Bi3AsSe3 in R3m by r²SCAN -> E_f -0.3 eV/atom